According to r2SCAN+rVV10, the (01-11) surface of δ-Sb₂Te has a surface energy of 0.46 J/m².
At the r2SCAN+rVV10 level, 1T-VS₂ (remark: the magnetic order is undecided) shows a magnetic moment of 0.33 μB per atom.
According to DFT (r2SCAN), ThCr2B6 in Immm has a bulk modulus of 254 GPa.
At the HSE06 with spin-orbit coupling where it matters, at 300 K level, InGeSe₃ in P-31m (carriers: holes) shows a density-of-states mass of the holes in HSE06 of 1.80 mₑ.
According to hybrid DFT (HSE06), SnAlSrH in P3m1 has a theoretical band gap of 1.02 eV.
According to hybrid DFT (HSE06), Sn₄AuK₃ in Pmmn has a theoretical least direct gap of 0.95 eV and a theoretical band gap with spin-orbit coupling of 0.81 eV.
At the DFT (r2SCAN) level, InKSe₂ in I-42d shows a density of 3.95 g/cm³, an energy above competing phases of 36 meV/atom and a cohesive energy of 3.16 eV/atom.
At the r2SCAN+rVV10 level, Bi₃SbTe₆ in R-3m shows a density of 7.29 g/cm³, an energy above competing phases of -2 meV/atom and a cohesive energy of 2.78 eV/atom.
According to r2SCAN+rVV10, MoY₆O₁₂ in R-3 has a bulk modulus of 159 GPa.
At the DFT (r2SCAN) level, InNaTe₂ in I4/mcm shows a density of 5.13 g/cm³, an energy above competing phases of 7 meV/atom and a cohesive energy of 2.75 eV/atom.
According to the study of a defect (r2SCAN, along one configuration coordinate), In substituting for vanadium in V₂Zn₄O₉ in P2₁ has a width of the defect's emission band at half its height, at 300 K of 0.56 eV and a defect's Huang-Rhys factor of 16.5.
At the r2SCAN+rVV10 level, Mo₇OsS₁₆ in Amm2 shows a density of 5.25 g/cm³, an energy above competing phases of 80 meV/atom and a cohesive energy of 5.01 eV/atom.
At the DFT (r2SCAN) level, CuGePSe in Pca2₁ shows a shear modulus of 41 GPa and a Young's modulus of 105 GPa.
At the r2SCAN+rVV10 level, K₂N₂O₅ in P1 shows a density of 2.24 g/cm³, an energy above competing phases of 26 meV/atom and a cohesive energy of 3.91 eV/atom.
At the DFT (r2SCAN) level, the (221) surface of ZnLa₃O₆ in Cmc2₁ shows a surface energy of 0.61 J/m².
At the DD-r2SCANH with spin-orbit coupling level, stannite ZnCu₂SiTe₄ shows a theoretical band gap of 0.86 eV. In the lab, it shows a band gap of 1.47 eV (tetragonal).